When a free-standing 2D crystal of FeMnSSe (uniaxial ΔL/L0 = -2.4% along the in-plane direction orthogonal to a shortest lattice vector) is calculated with DFT-PBEsol (remark: doubtful), the E_vac − EF is 4.5 eV. We ran HSE06@PBE on B4 MgSe and found that its theoretical smallest direct gap is 3.437 eV. When MgSe (zinc blende, F-43m) is measured, the band gap is 4.05 eV (300 K). When Si5Ge7 (Cm) (at a pressure of 3 GPa) is calculated with rev-vdW-DF2, the theoretical bandgap is 0.2 eV. We ran PBE+D3 on ZnMg5O6 (C2/m) ((001) in-plane biaxial strain of -2.4%) (remark: doubtful) and found that its hole effective mass (harmonic mean over directions) is 1.614 m₀.